First-principles data

Compound & Symmetry & System & measured & Functional & Remark & Result \\
\hline
triclinic ZnSnF4 & No. 2 & - & - & r²SCAN & - & Zn-projected mean phonon frequency 185 1/cm; Sn-projected mean phonon frequency 107 1/cm; F-projected mean phonon frequency 256 1/cm \\
ThWO4(TeO3) & P21/c & at 300 K & - & r²SCAN & - & 100 × F_cubic/F_harmonic at classical thermal displacements 13; four-phonon share of heat-carrying phonon scattering in per cent 9; percentage contribution of tunneling to thermal conductivity 24 \\
C40 HfSn2 & - & - & - & PBEsol with spin–orbit coupling & - & Tc with μ* = 0.10 0.17 K; Tc with μ* = 0.16 0.00 K \\
monazite-type calcium sulfate & No. 14 & at 300 K & CaSO4 (anhydrite, Cmcm): thermal conductivity 4.8 W/(m K) (approximate value for rock-forming mineral), thermal conductivity 5.4 W/(m K) (293 K) & r²SCAN & - & a-axis lattice thermal conductivity 2.1 W m⁻¹ K⁻¹; κph ∥ b 1.8 W m⁻¹ K⁻¹; κL along c 1.9 W m⁻¹ K⁻¹ \\
orthorhombic RbAs & No. 19 & at 300 K & - & r2SCAN+rVV10 & - & median mean free path of heat-carrying phonons 7.2 nm; median group velocity of heat-carrying phonons 1.1 km s⁻¹; median relaxation time of heat-carrying phonons 5.8 ps \\
tetragonal zinc tin phosphide & No. 115 & - & - & r²SCAN & signs depend on the cell's orientation & piezoelectric coefficient d15 0.4 pC/N; piezoelectric coefficient d31 -0.1 pC/N \\
eta-AuSn4 & Ccce & - & - & r²SCAN & - & compressive thermal stress along a per unit temperature rise in a fixed cell at 300 K 3.9 MPa/K; compressive thermal stress along b per unit temperature rise in a fixed cell at 300 K 3.1 MPa/K; c-axis thermal pressure coefficient at 300 K 3.7 MPa/K \\
Pd3Pb2S2 & R-3m & holes & - & r2SCAN with spin–orbit coupling & The undoped crystal's own electrons and holes change the coefficient by 10 μV/K or more up to 10²¹ per cm³ at 300 K, up to 10²¹ at 600 K and up to 10²¹ at 900 K, and the second set's often at heavier doping and lower temperature too. Those values, of which some even have their sign reversed, hang on the overlap, and on giving electrons and holes the same relaxation time. r2SCAN can close a real gap & largest ratio of power factor to scattering time at 300 K 2.0 ×10¹⁰ W/(m K² s); largest ratio of power factor to scattering time at 600 K 0.67 ×10¹⁰ W/(m K² s) \\
rhombohedral Sr2LaBiO6 & No. 148 & free holes & - & r2SCAN with spin–orbit coupling & - & Seebeck coefficient α for a doping density of 1e+18/cm³ at 300 K 736 uV/K; Seebeck coefficient α for a doping density of 1e+19/cm³ at 300 K 538 uV/K; Seebeck coefficient α for a doping density of 1e+20/cm³ at 300 K 345 uV/K; Seebeck coefficient α for a doping density of 1e+21/cm³ at 300 K 176 uV/K \\
rhombohedral Sr3CdIrO6 & No. 167 & at 600 K & - & r²SCAN & - & phonon thermal conductivity in the a direction inside one 100 nm grain 1.6 W m⁻¹ K⁻¹; κL ∥ b (within one 100 nm grain) 1.6 W m⁻¹ K⁻¹; lattice thermal conductivity along the c axis within a single 100 nm grain 2.5 W m⁻¹ K⁻¹ \\
monoclinic AgBS2 & No. 4 & - & - & r²SCAN & - & largest ωLO among the polar modes 919 1/cm \\
tetragonal Ga4GeSb2Se & No. 121 & at 600 K & - & r2SCAN+rVV10 & - & a-axis lattice thermal conductivity 4.6 W m⁻¹ K⁻¹; κph ∥ b 4.6 W m⁻¹ K⁻¹; κL along c 4.3 W m⁻¹ K⁻¹ \\
In2SiF8 & C2/m & - & - & r2SCAN+rVV10 & has imaginary modes; without LO-TO splitting & highest phonon wavenumber at q = 0 (without LO–TO splitting) 795 1/cm \\
TmVO4 & I41/amd & - & - & r²SCAN & - & ε_inf 4.02; ε_ionic 7.29; real part of the refractive index 2.01; refractive index anisotropy (Δn) 0.186; optical reflectivity at photon energies below Eg 0.112; αe 9.18 Å³ per formula unit \\
CdBeS2 & P-4m2 & - & - & r²SCAN & - & rms vibrational amplitude of cadmium along a single axis at T = 298 K 0.108 Å; rms vibrational amplitude of beryllium along a single axis at T = 298 K 0.103 Å; rms vibrational amplitude of sulfur along a single axis at T = 298 K 0.091 Å \\
tetragonal Zn2PtO4 & No. 95 & at 600 K & - & r²SCAN & - & lattice thermal conductivity (kL) 8.9 W m⁻¹ K⁻¹; isotopically pure lattice thermal conductivity 9.0 W m⁻¹ K⁻¹; κ_lat (grain size 100 nm) 4.4 W m⁻¹ K⁻¹; lattice thermal diffusivity 2.6 mm²/s; constant-volume volumetric heat capacity ρc_v 3.46 MJ/(m³ K); heat-capacity-weighted mean anharmonic linewidth relative to frequency (%) 3.2 \\